Computed values

Crystal & Symmetry & System & Method & Remark & Result \\
\hline
YCo5 & P6/mmm & - & AM05 & - & formation energy -0.07 eV/atom \\
Th-Au compound ThAu & Cmcm & +0.5% (001) biaxial strain & r²SCAN+SOC & - & density of states within about 0.2 eV of the Fermi level 1.011 states/eV per atom; mean Fermi velocity 3.214 10⁵ m/s \\
Nb₂V₂CN₃ & Cm & - & PBE & - & lattice constant a 10.11 Å; lattice constant b 3.057 Å; lattice constant c 5.291 Å; density 7.054 g/cm³; mean distance to the nearest neighbour 2.056 Å; β of the conventional cell 100.4 ° \\
Cd₇S₅Se₂ & R3m & - & Stillinger-Weber (force field) & without LO-TO splitting & highest zone-center phonon 377 cm-1 \\